Computed values

Crystal	Space group	System	Functional	Remark	Highest Γ-point phonon frequency [cm⁻¹]
Na₄ZnAs₂	R3̄m, rhombohedral	-	WC	without LO-TO splitting	343
AgAlSn	F-43m	-	PET-OMat-S (machine-learned potential)	without LO-TO splitting	164
Rb4GaBr5	I4	on the lattice of K4GaBr5	PET-OMat-S (machine-learned potential)	without LO-TO splitting	116
TaV₂ Laves phase	Fd3̄m, cubic	+1.6% biaxial (111) strain at constant perpendicular cell length	r²SCAN	without LO-TO splitting	337
AuGaSe2	P-4m2	-	BEEF-vdW	without LO-TO splitting	235
La₂GeMoO₈	I4̄, tetragonal	-	r²SCAN	without LO-TO splitting	901
In7N3As3Sb	Imm2	-0.8% uniaxial strain along [001]	PET-OMAD-S (machine-learned potential)	without LO-TO splitting	482
ScSbV₂O₈	P2, monoclinic	-	r²SCAN	without LO-TO splitting	939